Simulation summary

formula  space group  case  method  remark  E_surf [J/m2]  experiment
pyrite-type PbO2  Pa-3  (110) surface, 5.7 Å film  WC  doubtful: it includes the strain energy of another functional's geometry  1.01  -
(100) Co2 Ni2 Ru1 surface  C2/m, No. 12  7.2 Å film  DFT (r2SCAN)  doubtful: it includes the strain energy of another functional's geometry  2.48  -
(110) Co5 Cr1 Ga4 surface  P4/mmm, No. 123  8.0 Å film  DFT (r2SCAN)  doubtful  1.86  -
(001) Au4 Nb1 surface  I4/mmm, No. 139  10.2 Å film  OFR2  doubtful: it includes the strain energy of another functional's geometry  0.97  -
(001) Ir1 K2 O4 surface  C2/m, No. 12  5.8 Å film  DFT (r2SCAN)  -  0.43  -
(010) Ag2 Ge1 S2 Te1 surface  Imm2, No. 44  17.8 Å film  DFT-PBEsol  -  0.27  -
(100) Bi1 Te1 U1 surface  P4/nmm, No. 129  6.5 Å film  vdW-DF2  doubtful: it includes the strain energy of another functional's geometry  0.49  -
(101̄0) Ge2 V3 W3 surface  R32, No. 155  5.9 Å film  DFT-PBEsol  -  2.90  -
(101̄0) Pd2 Pt1 Sn3 Y3 surface  P6̄2m, No. 189  19.3 Å film  DFT-PBEsol  -  1.43  -
(110) Au1 Pt2 surface  I4/mmm, No. 139  9.9 Å film  r2SCAN+SOC  doubtful: it includes the strain energy of another functional's geometry  1.77  -
(110) Al1 Rh1 Ru1 Si1 surface  F4̄3m, No. 216  4.2 Å film  DFT-PBEsol  -  2.10  -
(110) Cu2 Pt3 surface  P4/m, No. 83  8.6 Å film  DFT-PBEsol  -  2.24  -
(112̄0) As1 C2 Ga1 Ti4 surface  P6̄m2, No. 187  7.7 Å film  DFT (r2SCAN)  -  2.19  -
(100) Sb2 Sn1 Zn2 surface  I4cm, No. 108  8.3 Å film  DFT-PBEsol  -  0.45  -
Co2AgCu  R-3m  (11-20) surface, 7.7 Å film  hybrid DFT (HSE06)  doubtful: it includes the strain energy of another functional's geometry  0.82  -
LaRhSi  P213  (001) surface, 12.7 Å film  DFT (r2SCAN)  -  1.43  -
TaPd2  I4/mmm  (001) surface, 12.5 Å film  DFT (LDA)  doubtful: it includes the strain energy of another functional's geometry  2.50  -
(110) Pt1 Ti1 surface  P4/mmm, No. 123  17.7 Å film  r2SCAN+SOC  doubtful: it includes the strain energy of another functional's geometry  2.29  -
(101) bct Sn surface  I4/mmm, No. 139  12.8 Å film  DFT (LDA)  doubtful: it includes the strain energy of another functional's geometry  0.52  Sn (I41/amd): mean surface energy 0.685 J/m² (solid-vapour, at the melting point)
(110) cubic BaF₂ surface  Fm3̄m, No. 225  4.3 Å film  DFT-PBEsol  -  0.40  BaF2 (Fm-3m): surface energy 0.28 J/m² (single crystal, solid-vapour)
CeCrS3  Pnma  (010) surface, 3.7 Å film  DFT-PBEsol  -  0.55  -
ScPd4Au3  I4/mmm  (100) surface, 10.2 Å film  hybrid DFT (HSE06)  doubtful: it includes the strain energy of another functional's geometry  1.32  -
Pd2AuCu2  C2/m  (001) surface, 4.3 Å film  PET-MAD-S 1.6 (machine-learned potential)  -  1.74  -
(010) Bi1 O4 Y1 surface  C2/c, No. 15  16.6 Å film  DFT-PBEsol  -  1.41  -
(010) Ta5 W1 surface  Cmmm, No. 65  6.9 Å film  r2SCAN+SOC  -  2.67  -
(001) Hf1 Zr2 surface  Cmcm, No. 63  10.1 Å film  GAM  doubtful: it includes the strain energy of another functional's geometry  2.12  -
(100) Ga1 Pd8 Te2 surface  P1̄, No. 2  8.1 Å film  rev-vdW-DF2  doubtful: it includes the strain energy of another functional's geometry  1.18  -
(100) Sn2 Te5 surface  C2/m, No. 12  5.8 Å film  HISS  doubtful: it includes the strain energy of another functional's geometry  0.06  -
half-Heusler MgPdSb  F-43m  (110) surface, 6.6 Å film  DFT-PBEsol  -  1.02  -
LuPtSn  P-62m  (10-10) surface, 6.4 Å film  HISS  doubtful: it includes the strain energy of another functional's geometry  1.49  -
(001) Cu3 Ni1 surface  Pmmn, No. 59  17.2 Å film  HSE12s  doubtful: it includes the strain energy of another functional's geometry  1.35  -
(100) Cr1 V5 W2 surface  I4/mmm, No. 139  6.3 Å film  DFT-PBEsol  -  3.11  -